When Hg2CdTe3 [Cc] is calculated with HSE06 hybrid DFT, the calculated lowest direct bandgap is 0.48 eV.
When Nb2Pd3Se8 (niobium palladium selenide) [Pbam] is calculated with r2SCAN meta-GGA, the a-axis lattice thermal conductivity at 300 K (r2SCAN, phonon BTE) is 2.98 W m-1 K-1, the κ_L along b at 300 K (r2SCAN, phonon BTE) is 2.00 W m-1 K-1, the c-axis lattice thermal conductivity at 300 K from the Boltzmann transport equation with r2SCAN is 20.68 W m-1 K-1, the Λ at κ_cum/κ_L = 0.5 (r2SCAN phonon BTE, 300 K) is 85.0 nm, the r2SCAN-BTE orientationally averaged lattice thermal conductivity at 300 K in the isotopically pure limit is 8.84 W m-1 K-1 and the relative weight of four-phonon processes in the scattering of heat-conducting phonons at 300 K (r2SCAN Boltzmann transport) is 6.4 %.
When the Co-Sn compound CoSn4 [P4/nbm] is calculated with r²SCAN+rVV10 (remark: the magnetic order is undecided), the site magnetic moment (max.) is 0.22 μB, the spontaneous magnetization is 0.02 T, the magnitude of the spin polarization at the Fermi level is 4 % and the ferromagnetic stabilization energy relative to the lowest competing magnetic order is 0.1 meV per magnetic atom.
When the Th-Co-Sn compound Th3Co2Sn7 [Cmmm] is calculated with r2SCAN meta-GGA, the formation energy from the elements is -0.41 eV per atom.
We ran r2SCAN meta-GGA on Zn5In2S8 (zinc indium sulfide) [P2] and found that its bulk modulus is 56 GPa.
When LiNbO3-type ZnSnO3 [R3c] (temperature: 300, mass of: Zn, mass: 24.3) is calculated with Boltzmann equation in r²SCAN, with Zn's mass set to 24.3, the coherence fraction κ_C/(κ_P + κ_C) at 300 K from r2SCAN BTE calculations with one element's mass modified is 4.00 %, the relative weight of four-phonon processes in the scattering of heat-conducting phonons at 300 K after changing the mass of one atomic species (r2SCAN Boltzmann transport) is 11.0 %, the phonon mean free path at 50% cumulative lattice thermal conductivity at 300 K (BTE, r2SCAN, one element's mass changed) is 55.8 nm, the a-axis lattice thermal conductivity κ_lat at 300 K with mass substitution on one element (r2SCAN, phonon BTE) is 9.22 W m-1 K-1, the κ_L along b at 300 K (r2SCAN, phonon BTE, modified mass for one element) is 9.22 W m-1 K-1 and the phonon thermal conductivity in the c direction at 300 K from the BTE with r2SCAN force constants and one element assigned a different mass is 10.41 W m-1 K-1.
When ScInF6 (scandium indium fluoride) [R-3] is calculated with r²SCAN+rVV10, the DOS effective mass of electrons m_de is 0.69 m0, the hole DOS mass is 22.41 m0, the minimum energy separation to the next conduction band for states near the CBM is 1.04 eV, the smallest principal value of the conduction-band effective mass tensor is 0.67 m0, the m*_e along the heaviest axis is 0.72 m0 and the energy of the lowest opposite-spin conduction state above the conduction band minimum is 0.00 eV.
We ran r2SCAN meta-GGA on Sc8C2N3 [C2/m] and found that its formation energy from the elements is -1.26 eV per atom.
We ran r2SCAN meta-GGA on Pb7Zr3O20 (lead zirconium oxide) [Cmmm] (remark: without LO-TO splitting) and found that its highest Γ-point phonon frequency is 691 1/cm.
When the Ca-In-Bi compound CaIn2Bi [P4/mmm] is calculated with r²SCAN+rVV10, with independent particles, the 193 nm k value of the film is 1.98 and the film RI at 193 nm is 0.67.
We ran HSE06 with independent particles, at long wavelengths on MgCr2Se4 (magnesium chromium selenide) [C2/m] (wavelength: 193) and found that its HSE06 independent-particle refractive index in the long-wavelength limit is 2.90 and its static-limit birefringence Δn(0) at the HSE06 independent-particle level is 0.159.
We ran r²SCAN+rVV10, with independent particles on the Sc-Zr compound ScZr3 [Pm-3m] and found that its 248 nm k value of the film is 2.67 and its film RI at 248 nm is 1.19.